- monoclinic Al2InAs2Sb (Cm): r²SCAN bulk modulus K 63 GPa
- monoclinic Pt3Co4Rh (C2/m): GGA-PBEsol bulk modulus K 255 GPa
- monoclinic Ag2YLaCa2Te6 (C2/m): MACE-MPA-0 (machine-learned potential) bulk modulus K 34 GPa
- tetragonal In2AgMnS4 (I-42m): MACE-MPA-0 (machine-learned potential) bulk modulus K 47 GPa
- tetragonal Co4RhTi5 (P4/mmm): SevenNet-l3i5 (machine-learned potential) bulk modulus K 172 GPa
- monoclinic MgSr8Ba2 (C2/m): PET-MAD-S 1.6 (machine-learned potential) bulk modulus K 13 GPa
- monoclinic Zn5Au (P21/m): PET-MAD-S 1.6 (machine-learned potential) (remark: doubtful) bulk modulus K 89 GPa
- tetragonal RuIr2TaSi2 (I4mm): r²SCAN bulk modulus K 289 GPa
- orthorhombic CoRhMoTa (Fmmm): GGA-PBEsol bulk modulus K 268 GPa
- trigonal Mo5Ta (P-3m1): GGA-PBEsol bulk modulus K 268 GPa
- monoclinic CdSbSe2I (C2/m): PET-OMAD-S (machine-learned potential) bulk modulus K 32 GPa
- YLuCu4O8 (I-4): SevenNet-l3i5 (machine-learned potential) bulk modulus K 164 GPa
- tetragonal Pt2Ta (I4/mmm): PET-MAD-S 1.6 (machine-learned potential) bulk modulus K 228 GPa
- tetragonal Al2Co2Ti (I4mm): GGA-PBEsol bulk modulus K 166 GPa
- NaAg2Tl3S6 (C2/m): GGA-PBEsol bulk modulus K 58 GPa
- La2Y3ScTe6 (C2/m): r²SCAN bulk modulus K 62 GPa